gaseous Rh(NH2), name: amidorhodium by r²SCAN-D4//ωB97X-D3(BJ) (remark: not checked against measurements) => vertical ionization potential 7.40 eV, adiabatic ionisation potential (AIP) 7.42 eV, EA_v 0.79 eV, adiabatic electron affinity EA_ad 0.86 eV
Hf<sub>0.5</sub>Zr<sub>0.5</sub>O<sub>2</sub> (polar orthorhombic Pca2₁) doped with Sb on 6.25% of the cation sublattice and charge-balanced by vacancies on 1.56% of O sites, zero stress, one Hf<sub>15</sub>Zr<sub>15</sub>Sb<sub>2</sub>O<sub>63</sub> special quasirandom structure (SQS) by r²SCAN+rVV10 => direction-averaged clamped-strain static permittivity 24.1, static dielectric constant for E ∥ a (long axis), clamped cell 21.8, b-axis static k value at fixed strain 25.4, clamped static relative permittivity along the polar axis c 25.0
substrate-free Hf<sub>0.5</sub>Zr<sub>0.5</sub>O<sub>2</sub> film 5 cation layers thick, cut parallel to the (-111) plane of the monoclinic P21/c crystal, alternating Hf/Zr layers, coverage of 4 HF per 44 Å² surface cell on each side by r²SCAN+rVV10 (remark: not checked against measurements) => surface energy (mean of both faces, relative to the crystal and free HF at 0 K) -1.07 J m⁻², relative energy ΔE taking the bulk m-phase (P21/c) and isolated HF at 0 K as zero -293.2 meV per cation, average adsorption energy E<sub>ads</sub> per HF molecule, referenced to the clean slab (negative if favourable) -1.713 eV
the gas-phase dissociative ionization e⁻ + Hf(SiH3)(OMe)3 → Hf(SiH3)(OMe)2 + OCH3⁺ (rearranged) + 2 e⁻ by B2GP-PLYP-D3(BJ)//ωB97X-D3(BJ) (remark: not checked against measurements) => E<sub>th</sub> (thermochemical, 0 K) 12.72 eV
amorphous In-Zn oxide (In:Zn = 1:5), Zn atom (bonded to 4 O; 2.41 Å from the defect) at an O vacancy holding two H (charge +2; as one H on metal and a hydroxyl; the missing O was bonded to 3 In; nearest metals In at 2.1 Å, In at 2.2 Å, In at 2.9 Å, Zn at 3.5 Å and In at 3.6 Å) by LAK on r²SCAN geometries (remark: such values missed their lab check; a learned potential made the glass) => ⁶⁷Zn quadrupolar coupling constant C_Q -16.3 MHz
HfSiO4 (I41/amd), Zn on Si's site by DFT-r2SCAN => minimum Zn–O interatomic distance in charge state -1 1.82 Å, zinc displacement from the lattice site in the -1 charge state 0.01 Å, minimum Zn–O interatomic distance in charge state -2 1.86 Å, zinc displacement from the lattice site in the -2 charge state 0.01 Å
isolated neutral Al–Tc diatomic system, ΔE = E<sub>pair</sub> − ΣE_atom, lowest electronic state identified by scalar-relativistic CCSD(T) (remark: not checked against measurements) => interaction potential at an internuclear distance of 1.2 Å 40.43 eV, interaction potential at an internuclear distance of 1.3 Å 25.88 eV, interaction potential at an internuclear distance of 1.4 Å 16.45 eV, interaction potential at an internuclear distance of 1.6 Å 5.873 eV, interaction potential at an internuclear distance of 1.8 Å 1.306 eV, interaction potential at an internuclear distance of 2 Å -0.662 eV
Ir(111) surface with a 1/4 ML (2×2) oxygen overlayer in fcc hollow sites, C atom (bonded to H, C and 2 Co, and to Ir of the surface) of intact adsorbed dicobalt hexacarbonyl tert-butylacetylene, adsorbed at an areal density of 0.98/nm² by r²SCAN on r²SCAN+rVV10 geometries (remark: at best metastable, as a reacted form is lower) => ground-state QTAIM charge of C -0.27 e, Bader charge of C with the core hole (hole charge included) -1.08 e, screening electrons gained by the adsorbate with the core hole (Bader count, which overstates charge transfer) 0.90
Cu solute at the coincidence interface between Ru(0001) and Ti(0001), one solute per 1.01 nm² of interface, lattice-matched at 16:13 surface cells with a 13.9° twist, mismatch strain of 2.2% and 2.2% taken up by Ti by DFT-r2SCAN (remark: this method missed its lab check; an idealized interface, with no sites tried inside the Ti; the conductor would break within itself first) => Rice-Wang strengthening energy per solute atom (positive = strengthening, negative = embrittling), solute remaining on the Ru surface -0.29 eV, Δ(2γ_int), solute on the Ru fracture surface -0.05 J m⁻²
InGaZnO<sub>4</sub> (amorphous, low density, 5.24 g/cm³), Zn atom (with a share of the trapped electrons; neighbours O at 1.89 and 1.95 Å; nearest metal Zn at 2.56 Å; 1.77 Å from the defect) at an O vacancy holding one H (charge -1; as H on metal; the missing O was bonded to 1 In and 2 Zn; nearest metals In at 1.7 Å, Zn at 1.8 Å, Zn at 1.9 Å, Zn at 2.5 Å and Zn at 3.2 Å) by LAK on r²SCAN geometries (remark: such values missed their lab check; a learned potential made the glass; metals trap two of the electrons, and in HSE06 such forms are almost never as stable as charge +1) => ⁶⁷Zn quadrupolar coupling constant C_Q 47.0 MHz, electric field gradient asymmetry parameter 0.33
amorphous In-Ga-Zn oxide (In:Ga:Zn = 3:1:2), O atom (bonded to 3 In and 1 Ga; 3.06 Å from the defect) at an O vacancy holding one H (charge -1; as H on metal; the missing O was bonded to 2 In, 1 Ga and 1 Zn; nearest metals Zn at 1.9 Å, Ga at 2.0 Å, In at 2.1 Å, In at 2.4 Å and Ga at 3.4 Å) by LAK on r²SCAN geometries (remark: such values missed their lab check; a learned potential made the glass; it may ionize in a larger cell; metals trap two of the electrons, and in HSE06 such forms are almost never as stable as charge +1) => NQCC C_Q for ¹⁷O -1.06 MHz
cleavage of RhH(PF<sub>3</sub>)* into RhH* and PF<sub>3</sub>* on MnP-type RhSi(011) terminated by Si (axis convention b < a < c) by rev-vdW-DF2 => Rh–P distance in the transition state, breaking bond 3.78 Å, magnitude of the TS imaginary frequency with the slab atoms held fixed 67 1/cm, q<sub>ads</sub>(TS), net Bader charge -0.90 e, ΔZPE‡ (forward) -0.05 eV